transition-state theory on HSE06-D3(BJ)//r2SCAN+rVV10 gives the reaction PH3(g) + Cl* → PH2* + HCl(g) (exchange with a surface group; the two bonds swap partners) at a surface Si atom on Cl-terminated Si(110) (1.25 nm² cell) (remark: not checked against measurements; includes the strain of a crowded layer) a log10 of the rate of crossing the barrier in s⁻¹ (from the gas at 1 Torr, per free site, 400 °C) of -21.5, a log10 of the rate of crossing the barrier in s⁻¹ (from the gas at 1 Torr, per free site, 600 °C) of -16.2, a log10 of the rate of crossing the barrier in s⁻¹ (from the gas at 1 Torr, per free site, 800 °C) of -12.8 and a log10 of the rate of crossing the barrier in s⁻¹ (from the gas at 1 Torr, per free site, 1000 °C) of -10.4.

transition-state theory on ωB97M-V//r2SCAN+rVV10 with a CCSD(T) cluster correction predicts that the reaction GeH4(g) + H* → GeH3* + H2(g) (exchange with a surface group; the molecule's Ge atom gives one of its own H atoms to the leaving group, and takes the surface's) at a surface Si atom on H-passivated Si0.5Ge0.5(001)-(2×1) strained to the Si lattice constant (−2.0%) (2.36 nm² cell) (remark: not checked against measurements; a lower path may exist; one random arrangement of the alloy) has a log10 of the rate of crossing the barrier in s⁻¹ (from the gas at 1 Torr, per free site, 400 °C) of -9.9, a log10 of the rate of crossing the barrier in s⁻¹ (from the gas at 1 Torr, per free site, 600 °C) of -6.4, a log10 of the rate of crossing the barrier in s⁻¹ (from the gas at 1 Torr, per free site, 800 °C) of -4.2, a log10 of the rate of crossing the barrier in s⁻¹ (from the gas at 1 Torr, per free site, 1000 °C) of -2.6, a log10 of the rate constant of crossing the barrier in s⁻¹ (from the adsorbed state, 400 °C) of -2.6 and a log10 of the rate constant of crossing the barrier in s⁻¹ (from the adsorbed state, 600 °C) of 1.1.

transition-state theory on rev-vdW-DF2//r2SCAN+rVV10 gives the reaction O-SiMe3* + AlCl3 → O-AlCl2* + SiMe3Cl (inhibitor's displacement; following O-H* + SiMe3(NMe2) → O-SiMe3* + HNMe2; the grafted Si is bonded to one O of the surface) on silanol-terminated SiO2(101) in the α-cristobalite structure, αOH = 4.9 OH/nm² (single silanols only) (1.63 nm² cell) (remark: not checked against measurements; a higher saddle may lie on the way; other bonds change too) a log10 of the rate of crossing the barrier in s⁻¹ (from the gas at 1 Torr, per free site, 300 °C) of 1.2, a log10 of the rate of crossing the barrier in s⁻¹ (from the gas at 1 Torr, per free site, 400 °C) of 1.1, a log10 of the rate constant of crossing the barrier in s⁻¹ (from the adsorbed state, 100 °C) of -4.5, a log10 of the rate constant of crossing the barrier in s⁻¹ (from the adsorbed state, 200 °C) of -1.0, a log10 of the rate constant of crossing the barrier in s⁻¹ (from the adsorbed state, 300 °C) of 1.3 and a log10 of the rate constant of crossing the barrier in s⁻¹ (from the adsorbed state, 400 °C) of 2.9.

transition-state theory on RPBE//r2SCAN+rVV10 predicts that the reaction Ge2H6(g) + H* → GeH3* + GeH4(g) (exchange with a surface group; the molecule's Ge atom gives one of its own H atoms to the leaving group, and takes the surface's) at a surface Si atom on H-terminated Si(001)-(2×1) with one subsurface C atom directly below the reaction site (2.36 nm² cell) (remark: not checked against measurements) has a log10 of the rate of crossing the barrier in s⁻¹ (from the gas at 1 Torr, per free site, 400 °C) of -9.3, a log10 of the rate of crossing the barrier in s⁻¹ (from the gas at 1 Torr, per free site, 600 °C) of -6.4, a log10 of the rate of crossing the barrier in s⁻¹ (from the gas at 1 Torr, per free site, 800 °C) of -4.5 and a log10 of the rate of crossing the barrier in s⁻¹ (from the gas at 1 Torr, per free site, 1000 °C) of -3.2.

transition-state theory on r2SCAN+rVV10 predicts that the reaction Si4H10(g) → Si2H5* + Si2H5* (dissociative adsorption) at the two atoms of one dimer (bare Ge and bare Ge) on otherwise H-saturated Ge(001)(2×1) (2.56 nm² cell) (remark: this method missed its lab check on barriers) has a log10 of the rate of crossing the barrier in s⁻¹ (from the gas at 1 Torr, per free site, 300 °C) of 1.7, a log10 of the rate of crossing the barrier in s⁻¹ (from the gas at 1 Torr, per free site, 400 °C) of 1.4, a log10 of the rate of crossing the barrier in s⁻¹ (from the gas at 1 Torr, per free site, 500 °C) of 1.3, a log10 of the rate constant of crossing the barrier in s⁻¹ (from the adsorbed state, 300 °C) of 8.8, a log10 of the rate constant of crossing the barrier in s⁻¹ (from the adsorbed state, 400 °C) of 9.3 and a log10 of the rate constant of crossing the barrier in s⁻¹ (from the adsorbed state, 500 °C) of 9.7.

transition-state theory on RPBE//r2SCAN+rVV10 gives the reaction N-HfCl3* + NH3 → N-HfCl2(NH2)* + HCl (co-reactant's ligand exchange; following N-H* + HfCl4 → N-HfCl3* + HCl; the grafted Hf is bonded to one N and three NH2 of the surface) on (0001) surface of β-Si3N4 covered by 6.0 NH2 and 6.0 NH per nm² (1.50 nm² cell) (remark: r2SCAN+rVV10 missed its lab check on barriers; the products lie above the transition state) a log10 of the rate of crossing the barrier in s⁻¹ (from the gas at 1 Torr, per free site, 100 °C) of -16.6, a log10 of the rate of crossing the barrier in s⁻¹ (from the gas at 1 Torr, per free site, 200 °C) of -12.6, a log10 of the rate of crossing the barrier in s⁻¹ (from the gas at 1 Torr, per free site, 300 °C) of -10.1, a log10 of the rate of crossing the barrier in s⁻¹ (from the gas at 1 Torr, per free site, 400 °C) of -8.2, a log10 of the rate constant of crossing the barrier in s⁻¹ (from the adsorbed state, 100 °C) of -8.8 and a log10 of the rate constant of crossing the barrier in s⁻¹ (from the adsorbed state, 200 °C) of -4.5.